{"formula": "GeSe0.875Te0.125", "sg": "Pnma", "case": "randomly substituted solid solution", "xc": "r²SCAN+rVV10", "formation enthalpy [eV atom⁻¹]": -0.2}
{"formula": "(001) Ba2V2Te2O11 surface", "sg": "P2_1/m", "case": "O-terminated, with V, 2 O, O, BaO and 2 Te beneath", "xc": "r2SCAN", "perpendicular relaxation of the outermost oxygen atoms away from the slab's central plane [Å]": -0.06}
{"formula": "Ge3F8", "sg": "P21/c", "case": "F vacancy, site 4e at 0.33 0.19 0.04, in the growth that favours it most", "xc": "r²SCAN+rVV10 with HSE06 band edges", "midgap formation energy [eV]": 0.85}
{"formula": "baddeleyite-type HfO2", "case": "vacancy on the Hf sublattice paired with an interstitial H atom", "xc": "HSE06", "remark": "the host may rearrange around v_Hf–H_i(+1); shallow levels aren't counted", "most positive stable charge state [e]": 1}
{"formula": "ZnSnSb1.5P0.5", "sg": "I-42d", "case": "random alloy", "xc": "HSE06", "bandgap to the lowest conduction state at the zone-edge wave vector (0.5, 0.5, 0) [eV]": 0.91, "bandgap to the lowest conduction state at the zone-edge wave vector (0, 0, 1) [eV]": 1.10}
{"formula": "InGaS3", "sg": "Cmc2_1", "case": "vacancy on the In sublattice, in the growth that favours it most", "xc": "r²SCAN+rVV10 with HSE06 band edges", "remark": "further charges may be stable", "midgap formation energy [eV]": 2.28}
{"formula": "half-Heusler DyPdBi", "case": "Sn atom occupying a Bi lattice site, in the growth that favours it most", "xc": "r²SCAN with HSE06 band edges", "remark": "Its formation energy is below zero at every Fermi level, so either the crystal takes up this defect in bulk, or a competing phase that would limit it isn't listed", "midgap formation energy [eV]": -0.37}
{"formula": "ScZn2", "sg": "P63/mmc", "case": "(10-11) surface, ending in Sc over 2 Zn and, on the other side, ending in ScZn over Zn", "xc": "r2SCAN", "averaged surface energy E_surf [J m-2]": 1.50, "isotropic part of the mean tensile surface stress [N/m]": 1.1}
{"formula": "LaV0.375Y0.625O3", "sg": "Pnma", "case": "randomly substituted solid solution", "xc": "r²SCAN+U", "cell volume per atom [Å^3/atom]": 14}
{"formula": "cubic GaSb", "case": "interstitial Ru atom", "xc": "r²SCAN+rVV10 with HSE06 band edges", "unpaired-electron count n_unp at a net charge of +1": 1, "unpaired-electron count n_unp at a net charge of -1": 1, "unpaired-electron count n_unp at a net charge of -2": 0.00}
{"formula": "(103) Lu2BiO2 surface", "sg": "I4/mmm", "case": "O-terminated, with Lu2Bi beneath", "xc": "r2SCAN", "E_vac − EF [eV]": 3.7}
{"formula": "(110) tavorite V(PO4)F surface", "case": "terminated by half a plane of V, with O beneath, from the bulk band edges", "xc": "r²SCAN+U", "conduction band minimum below the vacuum level [eV]": 7.2}
{"formula": "InS", "sg": "P-6m2", "xc": "r²SCAN+rVV10", "computed monolayer band gap [eV]": 2.31, "computed monolayer direct band gap [eV]": 2.39}
{"formula": "malayaite (CaSnSiO5)", "case": "(110) facet, O-terminated, with CaSiO beneath", "xc": "r2SCAN", "perpendicular relaxation of the outermost oxygen atoms away from the slab's central plane [Å]": -0.54}
{"formula": "DyNi2B2", "sg": "C2/c", "case": "(101) surface, ending in NiB over Dy", "xc": "r2SCAN", "surface energy σ [J m-2]": 2.4}
{"formula": "(110) Ti2Si surface", "sg": "I4/mcm", "case": "Ti-terminated, with 2 Si beneath", "xc": "r2SCAN", "E_vac − EF [eV]": 3.1}
{"formula": "(130) Zr3PbO surface", "sg": "Cmcm", "case": "Pb-terminated, with 3 Zr beneath", "xc": "r2SCAN", "perpendicular relaxation of the outermost lead atoms away from the slab's central plane [Å]": 0.25}
{"formula": "GeSe0.5S1.5", "sg": "I-42d", "case": "randomly substituted solid solution", "xc": "HSE06", "computed bandgap energy [eV]": 3.0}
{"formula": "LaY7O12", "sg": "C2/c", "case": "vacancy on the O sublattice, site 8f at 0.13 0.36 0.03", "xc": "HSE06", "(-/2-) thermodynamic transition level above the valence band edge [eV]": 5.43, "(-/2-) thermodynamic transition level below the conduction band edge [eV]": 0.14}
{"formula": "YOF", "sg": "P2_1/c", "case": "vacancy on the F sublattice", "xc": "r²SCAN with HSE06 band edges", "remark": "further charges may be stable", "emission FWHM at 300 K for hole capture in charge state 0 [eV]": 0.69}
{"formula": "(20-1) Ru2O5 surface", "sg": "C2/c", "case": "terminated by O (out of 5 O), with half a plane of Ru, 4 O (out of 5 O) and 2 Ru beneath", "xc": "r2SCAN", "surface energy σ [J m-2]": 1.1}
{"formula": "(010) TiSn9O20 surface", "sg": "C2/m", "case": "terminated by 5 O, with TiSn9O10 beneath", "xc": "r2SCAN", "energy of filled surface states above the top of the valence band [eV]": 0.45, "energy of the lowest unoccupied surface state below the CBM [eV]": 0.23, "average surface stress (fxx + fyy)/2 (positive in tension) [N/m]": 0.7}
{"formula": "InAsSe3", "sg": "C2/m", "case": "native As interstitial, in the growth that favours it most", "xc": "r²SCAN+rVV10 with HSE06 band edges", "remark": "further charges may be stable", "midgap formation energy [eV]": 0.13}
{"formula": "In2O3", "case": "Pt migration by the interstitial mechanism, bixbyite, charge +2", "xc": "RPA+ on HSE06's orbitals", "remark": "r2SCAN's barrier changed by +0.32 eV from the smaller supercell to the larger, so it may not be converged in the cell's size; r2SCAN's value in the smaller cell, where this and the later corrections are taken, differs from the larger cell's by 0.32 eV; In earlier runs, with structures that HSE06 relaxed itself, its barrier was 1.31 eV, so r2SCAN's may not suit this or the later methods; this method missed its lab check", "3D migration barrier [eV]": 1.33}